First-principles data

Mg3ZnO4 in R-3m, (01-18) surface
functional: r2SCAN meta-GGA
surface energy: 1.02 J/m2

C1 S6 Si1 Tl4(20-1) in P-1
functional: r²SCAN+rVV10
surface energy: 0.22 J/m2

Mo13 Pd1 S26(0001) in P-3
functional: r²SCAN+rVV10
surface energy: 0.19 J/m2

Al16 Mg13(110) in I-43m
functional: r2SCAN meta-GGA
surface energy: 0.72 J/m2

Co4 Fe5 Si1(001) in Cmmm
functional: r2SCAN meta-GGA
surface energy: 2.53 J/m2

Be1 O4 Sr3(01-15) in R-3c
functional: r2SCAN meta-GGA
remark: may be polar
surface energy: 1.11 J/m2

Au1 Ca2 Ni1(001) in Pmma, no spin
functional: r2SCAN meta-GGA
surface energy: 0.55 J/m2

As2 Pd1(101) in Pnnm
functional: r²SCAN+rVV10
surface energy: 0.95 J/m2

Ge1 Li2 O3(131) in C2/m
functional: r2SCAN meta-GGA
surface energy: 0.87 J/m2

Co16 Ta3(11-20) in P6_3/m
functional: r2SCAN meta-GGA
surface energy: 2.63 J/m2

ScAg3Hg2 in P21/m, (301) surface
functional: r2SCAN meta-GGA
surface energy: 0.80 J/m2

Ge1 Hf1 Zr2(110) in P4_2/n
functional: r2SCAN meta-GGA
surface energy: 1.79 J/m2